First-principles data

harmonic transition-state theory on rev-vdW-DF2 predicts that the reaction Al(CH3CH(CH2)CH3)3F* → Al(CH3CH(CH2)CH3)2F* + CH3CH(CH2)CH3* on Al/Ru-terminated RuAl(110) (remark: this method missed its lab check on barriers) has a log10 of the forward rate constant in s⁻¹ (200 °C) of 10.2, a log10 of the forward rate constant in s⁻¹ (300 °C) of 10.8, a log10 of the forward rate constant in s⁻¹ (400 °C) of 11.2 and a log10 of the backward rate constant in s⁻¹ (300 °C, per site at unit coverages) of -0.3.

harmonic transition-state theory on r2SCAN+rVV10//rev-vdW-DF2 gives the reaction RuCl* → Ru* + Cl* on Ru/Si-terminated CsCl-type RuSi(110) precovered with 14.4 Si per nm² (simulation cell of 0.97 nm² in the surface plane) (remark: the same calculation in rev-vdW-DF2 missed its lab check on clean surfaces' barriers; the surface itself rearranges) a log10 of the backward rate constant in s⁻¹ (300 °C, per site at unit coverages) of 9.9.

r2SCAN+rVV10 gives the reaction AsH2C(CH3)3(g) + CH3* → AsHC(CH3)3* + CH4(g) (exchange with a surface group; the molecule's H atom bonds to the surface group's C atom, and the rest of the molecule stays on the surface) at a surface Al atom on otherwise clean AlAs(110) surface (H on an adjacent As, 1.36 nm² surface cell) (remark: not checked against measurements) an adsorption energy before reaction (negative if bound) of -1.29 eV, a reaction energy (from the separated reactants to the separated products) of -0.73 eV, a reaction energy (from the separated reactants to the separated products, at the best site found) of -0.80 eV, a reaction energy (from the separated reactants to the adsorbed products, before desorption) of -0.97 eV and a desorption energy of the gaseous product of 0.25 eV.

HSE06 ΔSCF on r2SCAN+rVV10 geometries gives a Cl atom (in Cl5W; bonded to W, and to Hf of the surface) of reacted WCl6 (split into Cl5W (on Hf and O) and Cl (on Hf)) on amorphous HfO2 with 6.7 OH per nm² (coverage 0.84 per nm²) (remark: not checked against measurements; one small patch, and a learned potential made the glass; other products may be lower) a core-level Cl 2p3/2 binding-energy shift (relative to Cl bonded to W in gaseous WCl6) of -1.80 eV.

PBEsol on HSE06 geometries gives B on Al's site next to Zr on Al's site in wurtzite AlN (P63mc) (charge 0, spin 1/2, about C1 symmetry, nucleus: Al with 4 N at 1.87 to 1.91 Å, 3.03 Å from the atom with the most spin) a quadrupole coupling eQVzz/h of ²⁷Al of -3.01 MHz and a net spin on the atom (in its Voronoi cell) of 0.017 electrons.

r²SCAN predicts that a S_i center in CoSi (P213) (ground-state interstitial configuration, 3 Co + 2 Si nearest neighbours of S, Si host atoms displaced from ideal positions, H2S source with H2 by-product) (remark: not checked against measurements; the small cell strains the interstitial, raising its energy) has a solution energy (without zero-point energy) of 7.24 eV and a solution energy (with zero-point energy) of 7.19 eV.

r²SCAN gives an O atom (bonded to 3 In and 1 Zn; 3.67 Å from the defect) at interstitial H (charge -1; as a hydroxyl; nearest metals Zn at 2.2 Å, In at 2.4 Å, In at 2.5 Å, In at 2.7 Å and In at 3.1 Å) in amorphous ternary oxide containing indium and zinc in a mole ratio of 5 to 1 (remark: such values missed their lab check; a learned potential made the glass; the structure isn't a minimum in HSE06; it may ionize in a larger cell; metals trap two of the electrons, and in HSE06 such forms are almost never as stable as charge +1; includes a lasting rearrangement of the glass) a quadrupole coupling C_Q of ¹⁷O of 1.34 MHz and a field-gradient asymmetry η of 0.85.

r2SCAN on HSE06 geometries gives a Be_C center in 4H-SiC (4H polytype, charge -1, spin 1/2, on the quasi-cubic site of C, about Cs symmetry, nucleus: Si with 4 C at 1.88 to 1.90 Å, 4.76 Å from the atom with the most spin, mean of 2 alike) a net spin on the atom (in its Voronoi cell) of 0.013 electrons.

HSE06 on r2SCAN geometries predicts that an O vacancy holding one H (charge 0; as H on metal; the missing O was bonded to 1 In and 2 Ga; nearest metals Ga at 1.8 Å, In at 2.1 Å, Ga at 2.8 Å, In at 3.5 Å and Ga at 3.7 Å) in amorphous ternary oxide containing indium and gallium in a mole ratio of 1 to 1 (remark: not checked against measurements; a learned potential made the glass; it may ionize in a larger cell; this form is never the stable one in HSE06) has a standard deviation of the whole ESR pattern from In, Ga and H hyperfine splittings of 145.8 mT, a standard deviation of the whole ESR pattern from In, Ga and H hyperfine splittings (without the nucleus that adds most) of 15.9 mT and a participation ratio of the spin (as a share of a cell of about 180 atoms) of 0.020.

harmonic transition-state theory on r2SCAN+rVV10//rev-vdW-DF2 gives the reaction Al(CH3)* → Al* + CH3* on Al-terminated Al3Ti(110) precovered with 5.7 Al(CH3) per nm² (1.4 nm² cell) (remark: the same calculation in rev-vdW-DF2 missed its lab check on clean surfaces' barriers; the layer has a lower arrangement that the search missed; the barrier may be too high, as the path starts above the reactants' lowest state; the saddle has no imaginary mode on a rigid slab; the search may have missed a lower arrangement of the layer) a log10 of the forward rate constant in s⁻¹ (200 °C) of 3.5, a log10 of the forward rate constant in s⁻¹ (300 °C) of 5.0 and a log10 of the forward rate constant in s⁻¹ (400 °C) of 6.0.

PBEsol ΔSCF on r2SCAN+rVV10 geometries predicts that an N atom (bonded to 2 C and Sn; one of 2 alike) of intact adsorbed Sn(NMe2)4 on bare NiSi(010), in the setting Pnma, whose b is the shortest axis (coverage 0.44 per nm²) (remark: not checked against measurements; the thin slab distorts; the surface is metastable, as it has a lower form; at best metastable, as a reacted form is lower) has a core-level N 1s binding-energy shift (relative to N bonded to 2 C and Sn in gaseous Sn(NMe2)4, after adding the adsorbate-free surface's work function) of -1.45 eV.

optB88-vdW//rev-vdW-DF2 predicts that Al(CH3)2 adsorbed on Al/Sc-terminated Al3Sc(111) precovered with 2.5 Me-amd per nm² (2.03 nm² cell, Me-amd: N,N'-dimethylacetamidinate) (remark: the same calculation in rev-vdW-DF2 missed its lab check on clean surfaces; the clean surface's cell may differ in width) has a change in adsorption energy from the clean surface (positive if weaker) of -0.08 eV.

r²SCAN predicts that an interstitial Y in OSG (SiCOH) (a quarter of bridging linkages CH2) (charge state 0, averaged over the lowest-energy site in each cell) (remark: not checked against measurements; the glass is a bond-switching model) has a solution energy (against bulk Y) of 0.90 eV and a solution energy (against a free Y atom) of -3.21 eV.

PBEsol ΔSCF on r2SCAN+rVV10 geometries gives a Cl atom (bonded to Hf, and to Si of the surface) of intact adsorbed HfCl4 on clean Si(111) 2×2, adatom/rest-atom reconstructed (surface concentration Γ = 0.65 nm⁻²) (remark: not checked against measurements; the real surface's full reconstruction is left out; partly dissociated, with a bond stretched by over 18%; at best metastable, as a reacted form is lower) a core-level Cl 2p3/2 binding-energy shift (relative to Cl bonded to Hf in gaseous HfCl4) of -2.03 eV.

r²SCAN predicts that a Ga atom (neighbours O at 1.83, 1.84 and 1.85 Å; H at 1.62 Å; nearest metal Ga at 3.08 Å; 1.62 Å from the defect) at an O vacancy with one H 3.1 Å away (charge -1; as H on metal; the missing O was bonded to 2 Ga and 1 Zn; the metals nearest to the vacant site are In at 1.8 Å, Zn at 2.1 Å, Ga at 2.7 Å, In at 3.0 Å and Ga at 3.1 Å) in amorphous In-Ga-Zn oxide (In:Ga:Zn = 1:1:2) (remark: such values missed their lab check; a learned potential made the glass; it may ionize in a larger cell; metals trap two of the electrons, and in HSE06 such forms are almost never as stable as charge +1) has a quadrupole coupling C_Q of ⁷¹Ga of -13.4 MHz and a field-gradient asymmetry η of 0.53.

PBEsol predicts that Al_W substitutional defect at the coincidence-site interface of tetragonal-phase WSi2(110) and N-terminated TiN(111) (A = 0.71 nm² per solute, coincidence lattice of 4:9 surface meshes, azimuthal rotation 0.2°, TiN strained by 1.2% and 0.4%) (remark: the same calculation in r2SCAN missed its lab check; an idealized interface, with no sites tried inside the TiN; the fracture surfaces are metastable) has a Rice-Wang change in the work of separation per solute atom (negative if embrittling) (solute on the TiN fracture surface) of -2.14 eV.